Calculated properties

According to DFT-r2SCAN, cubic TiPtCuAl in F-43m, cubic has a DOS near E_F (about ±0.2 eV) of 0.362 states/eV per atom and a Fermi-surface average of v_F of 2.760 10⁵ m/s.

According to DFT (LDA), the (100) surface of Mo2CoB2 in Immm (6.3 Å film) has a DOS near E_F (about ±0.2 eV) of 0.673 states/eV per atom.

At the DFT-r2SCAN level, a monoclinic Sc2Au6In(100) slab in C2/m, monoclinic (8.7 Å thick film) shows a DOS near E_F (about ±0.2 eV) of 0.372 states/eV per atom.

At the rVV10+SOC level, tetragonal NpOI in P4/nmm, tetragonal (remark: doubtful) shows a DOS near E_F (about ±0.2 eV) of 1.261 states/eV per atom.

According to DFT-HSE06, the (100) surface of Hf2PdCu2 in P4/mbm (6.8 Å film) has a DOS near E_F (about ±0.2 eV) of 0.652 states/eV per atom.

At the r2SCAN+D3(BJ) level, a rhombohedral V3Mo3Si2(10-10) slab in R32, rhombohedral (7.8 Å thick film) shows a DOS near E_F (about ±0.2 eV) of 0.855 states/eV per atom.

According to DFT-r2SCAN, a tetragonal Zr2PdGe2(100) slab in P4/mbm, tetragonal (9.9 Å thick film) has a DOS near E_F (about ±0.2 eV) of 0.652 states/eV per atom.

According to DFT-HSE06, cubic MnFe2Ge in F-43m, cubic has a DOS near E_F (about ±0.2 eV) of 0.294 states/eV per atom, a spin polarisation near the Fermi level of -17.28 % and a largest single-site spin moment (m_max) of 3.549 μ_B.

According to HSEsol, tetragonal VNi2Ga in I4/mmm, tetragonal has a DOS near E_F (about ±0.2 eV) of 0.444 states/eV per atom and a Fermi-surface average of v_F of 4.033 10⁵ m/s.

At the DFT-PBEsol level, a tetragonal TaTi2O6(001) slab in P4_2/mnm, tetragonal (13.4 Å thick film) shows a DOS near E_F (about ±0.2 eV) of 0.381 states/eV per atom, a spin polarisation near the Fermi level of 4.39 % and a largest single-site spin moment (m_max) of 0.346 μ_B.

At the DFT-r2SCAN level, the (100) surface of Mn4GaAl5 in C2/m (17.7 Å film) shows a DOS near E_F (about ±0.2 eV) of 0.453 states/eV per atom, a spin polarisation near the Fermi level of -27.99 % and a largest single-site spin moment (m_max) of 4.046 μ_B.

At the DFT-HSE06 level, tetragonal Mg2TiAu3 in P4/mmm, tetragonal shows a DOS near E_F (about ±0.2 eV) of 0.356 states/eV per atom, a spin polarisation near the Fermi level of 3.78 % and a largest single-site spin moment (m_max) of 1.016 μ_B.

At the DFT-PBEsol level, the (001) surface of SrRu2Ge2 in Fddd (9.7 Å film) shows a DOS near E_F (about ±0.2 eV) of 0.542 states/eV per atom.

According to DFT-r2SCAN, a thin (11-20)-oriented layer of Sc2Ag2C (slab thickness of about 10 Å, indexed in the ordered cell, Sc atoms nearest the surface replaced with Lu) has a DOS near E_F (about ±0.2 eV) of 0.432 states/eV per atom.

According to DFT-HSE06, a thin (001)-oriented layer of VMo11 (approximately 13 Å thick, {110} in cubic notation, with tungsten replacing the outermost molybdenum) (remark: doubtful) has a DOS near E_F (about ±0.2 eV) of 0.563 states/eV per atom.

According to DFT (LDA), an orthorhombic Rh3Ga(100) slab in Pmmn, orthorhombic (8.7 Å thick film) has a DOS near E_F (about ±0.2 eV) of 1.178 states/eV per atom.